r²SCAN+rVV10 predicts that polar orthorhombic (Pca21) HfO2 with Ca on 3.12% of the cation sites and compensating vacancies on 1.56% of the O sites ((001) film at 0% biaxial strain, one quasi-random Hf31CaO63 cell, uniform polarization reversal with the polar and spacer layers swapping roles) has an anion switching displacement relative to the cations (mean) of 0.545 Å and an effective charge of an anion over its travel of -1.95 e.

r²SCAN+rVV10 gives wurtzite ZnO with uncompensated vacancies on 2.08% of the O sites (stress-free, Zn48O47 cell, uniform polarization reversal through the layered hexagonal structure) an anion switching displacement relative to the cations (mean) of 1.249 Å and an effective charge of an anion over its travel of -2.04 e.

r²SCAN+rVV10 gives HfO2 (Pca2₁) doped with Zr at 75% of the cation sublattice (zero stress, one Zr24Hf8O64 SQS supercell, coherent switching path through the t-phase) an anion switching displacement relative to the cations (mean) of 0.575 Å and an effective charge of an anion over its travel of -1.96 e.

r²SCAN+rVV10 predicts that polar orthorhombic (Pca2_1) ZrO2, Gd on 6.25% of cation sites, Ce on 3.12% of cation sites, compensating O vacancies on 1.56% of O sites (zero external stress, single Zr29Gd2CeO63 SQS cell, concerted ferroelectric switching by O migration across the cation layers via Pbcm) has an anion switching displacement relative to the cations (mean) of 0.736 Å and an effective charge of an anion over its travel of -2.03 e.

r²SCAN+rVV10 gives Pca2₁ Hf0.5Zr0.5O2 with 3.12% Mg on cation sites, compensated by vacancies on 1.56% of O sites (biaxially strained (-2%) (001) film, single Zr16Hf15MgO63 SQS, coherent polarization reversal, O-crossing path through Pbcm (cation planes traversed)) an anion switching displacement relative to the cations (mean) of 0.690 Å and an effective charge of an anion over its travel of -1.95 e.

r²SCAN+rVV10 gives polar orthorhombic (Pca21) ZrO2 with Ca on 3.12% of the cation sites and compensating vacancies on 1.56% of the O sites ((111) film at -2% biaxial strain, one quasi-random Zr31CaO63 cell, uniform polarization reversal through the tetragonal structure) an anion switching displacement relative to the cations (mean) of 0.552 Å and an effective charge of an anion over its travel of -1.98 e.

r²SCAN+rVV10 gives Pca2₁ ZrO2 with 3.12% Mg on cation sites, compensated by vacancies on 1.56% of O sites (-2% biaxially strained (111) film, disorder represented by a single Zr31MgO63 SQS, concerted polarization flip along the tetragonal pathway) an anion switching displacement relative to the cations (mean) of 0.557 Å and an effective charge of an anion over its travel of -1.98 e.

r²SCAN+rVV10 predicts that Ga0.75Sc0.25N (wurtzite), Lu content 4.17% of cation sites (zero stress, single Ga34Sc12Lu2N48 SQS, homogeneous polarization switching via the nonpolar h-BN-like phase) has an anion switching displacement relative to the cations (mean) of 1.197 Å and an effective charge of an anion over its travel of -3.00 e.

r²SCAN+rVV10 gives HfO2, polar orthorhombic phase (Pca21) ((011) film at 0% in-plane biaxial strain, single-domain switching, cross-plane oxygen motion through Pbcm) an anion switching displacement relative to the cations (mean) of 0.689 Å and an effective charge of an anion over its travel of -2.04 e.

r²SCAN+rVV10 gives polar orthorhombic (Pca21) Hf0.5Zr0.5O2 with Si on 6.25% of the cation sites ((111) film at -1% biaxial strain, one quasi-random Hf15Zr15Si2O64 cell, uniform polarization reversal with oxygen crossing the cation planes, through Pbcm) an anion switching displacement relative to the cations (mean) of 0.808 Å and an effective charge of an anion over its travel of -2.04 e.

r²SCAN+rVV10 gives HfO2 in the polar orthorhombic Pca2_1 structure with Al replacing 6.25% of the cations and O vacancies on 1.56% (compensating) and 1.56% (uncompensated) of the O sites (zero stress, one Hf30Al2O62 SQS supercell, coherent switching path through the t-phase) (remark: the tetragonal structure is distorted) an anion switching displacement relative to the cations (mean) of 0.515 Å and an effective charge of an anion over its travel of -2.10 e.

r²SCAN+rVV10 predicts that HfO2 in the polar orthorhombic Pca2_1 structure doped with Si at 3.12% of cation sites and containing uncompensated O vacancies at 1.56% of O sites (zero external stress, one special quasi-random Hf31SiO63 cell, domain-wall-free switching with interchange of the spacer and polar layers) has an anion switching displacement relative to the cations (mean) of 0.528 Å and an effective charge of an anion over its travel of -1.95 e.